Computed values

At the r2SCAN+rVV10 level, the band of the B-H stretch of BH3 bonded to Si (the higher in wavenumber of 2 such; one mode per cell) at the reacting site after the step B2H6(g) → BH3* + BH3(g) (at two neighbouring top atoms (bare Si and bare Si)) on Si(111) slab with H atoms on the remaining surface sites (1.2 nm² cell) (remark: the product may have lower forms) shows an average length of the stretching bonds of 1.209 angstrom and a Cartesian spring constant between the bonded atoms along the internuclear axis of 19.2 eV/Å². At the r2SCAN+rVV10 level, the band of the O-H stretch of weakly hydrogen-bonded OH bonded to Si (the lower in wavenumber of 2 such; one mode per cell) at the reacting site before the step O-SiMe3* + AlMe3 → O-AlMe2* + SiMe4 (earlier: SiMe3(NMe2) binds at O-H and loses NMe2 as HNMe2) on α-cristobalite SiO2(101) with 4.9 single silanols per nm² (1.6 nm² cell) shows an average length of the stretching bonds of 0.968 angstrom, a Cartesian spring constant between the bonded atoms along the internuclear axis of 47.1 eV/Å² and a length of the H···O hydrogen bond of 2.34 angstrom. At the GGA-PBEsol level, the band of the symmetric N-C stretch of CH3 bonded to N (one mode per cell) at the reacting site after the step N-Hf(NH2)(NMe2)2* + NH3 → N-Hf(NH2)2(NMe2)* + HNMe2 (earlier: Hf(NMe2)4 binds at N-H and loses NMe2 as HNMe2, then NH3 replaces the grafted group's NMe2 with NH2, releasing HNMe2) on β-Si₃N₄(0001) functionalized with NH₂ at 6.0/nm² and NH at 6.0/nm² (1.5 nm² cell) (remark: another conformer than in r2SCAN+rVV10; the product may have lower forms) shows an average length of the stretching bonds of 1.442 angstrom. According to r2SCAN+rVV10, the band of the N-N stretch of NH2 bonded to Mo and N (mixed with the skeletal bend at Mo bonded to 10 Mo and N; one mode per cell) at the reacting site after the step N2H4 → NHNH2* + H* (N2H4 dissociates at a bond to H) on bare Mo(110) (1.1 nm² cell) (remark: the product may have lower forms) has an average length of the stretching bonds of 1.452 angstrom, a Cartesian spring constant between the bonded atoms along the internuclear axis of 16.4 eV/Å² and a participation of the named motion in the band of 70 %. At the rev-vdW-DF2 level, the band of the O-H stretch of hydrogen-bonded OH bonded to two Zn (one mode per cell) at the reacting site after the step O-H* + O-ZnEt* → (O)2Zn* + C2H6 (earlier: ZnEt2 binds at O-H and loses Et as C2H6) on InGaZnO₄ (amorphous, surface OH: 6.9 nm⁻²) (1.2 nm² cell) (remark: one small patch, and a learned potential made the glass; the product may have lower forms) shows an average length of the stretching bonds of 0.984 angstrom. At the rev-vdW-DF2 level, the band of the symmetric C-H stretch of CH2 bonded to C and Ir (one mode per cell) at the reacting site after the step ZnEt* → Zn* + Et* (earlier: ZnEt2 dissociates at its bond to Et) on clean (111) surface of iridium (1.0 nm² cell) (remark: the product may have lower forms) shows an average length of the stretching bonds of 1.103 angstrom. At the HSE06-D3(BJ) level, the band of the antisymmetric Al-N stretch of NH bonded to three Al (one mode per cell) at the reacting site after the step O-H* + HfCl4 → O-HfCl3* + HCl on AlN(10-10), with one OH on each top Al and one H on each top N (0.9 nm² cell) (remark: the product may have lower forms) shows an average length of the stretching bonds of 1.877 angstrom. At the GGA-PBEsol level, the band of the Al-N stretch of N bonded to Al and two C (mixed with the motion of the slab's own bonds; symmetric N-C stretch of CH3 bonded to N; one mode per cell) at the reacting site after the step SiMe2(NMe2)2 → SiMe2(NMe2)* + NMe2* on bare α-Al2O3(0001) (1.4 nm² cell) (remark: other bonds also changed, which the equation doesn't show; the product may have lower forms) shows an average length of the stretching bonds of 1.829 angstrom. According to GGA-PBEsol, the band of the antisymmetric N-C stretch of CH3 bonded to N (mixed with the rock of CH3 bonded to N; the higher in wavenumber of 2 such; one mode per cell) at the reacting site before the step NMe2* + H* → HNMe2 (earlier: HNMe2 dissociates at a bond to H) on clean (111) surface of rhodium (1.0 nm² cell) has an average length of the stretching bonds of 1.460 angstrom. According to GGA-PBEsol, the band of the symmetric Ru-C stretch of CH3 bonded to three Ru (one mode per cell) at the reacting site after the step AlMe2(OiPr) → AlMe(OiPr)* + Me* on bare Ru(0001) (1.0 nm² cell) (remark: the product may have lower forms) has an average length of the stretching bonds of 2.238 angstrom. At the r2SCAN+rVV10 level, the band of the Hf-O stretch of O bonded to Hf and Mo (mixed with the antisymmetric Hf-O stretch of O bonded to three Hf and Mo; Mo-O stretch of O bonded to three Hf and Mo; one mode per cell) at the reacting site before the step O-MoO2Cl* + H2O → O-MoO2(OH)* + HCl (earlier: MoO2Cl2 binds at O-H and loses Cl as HCl) on hydroxylated monoclinic HfO2(-111), with 2.3 terminal OH and 2.3 bridging OH per nm² (1.3 nm² cell) shows an average length of the stretching bonds of 2.197 angstrom and a Cartesian spring constant between the bonded atoms along the internuclear axis of 2.7 eV/Å². According to GGA-PBEsol, the band of the Al-F stretch of F bonded to two Al (one mode per cell) at the reacting site after the step MoF6 → MoF5* + F* on clean (111) surface of aluminum (1.1 nm² cell) (remark: the product may have lower forms) has an average length of the stretching bonds of 1.848 angstrom.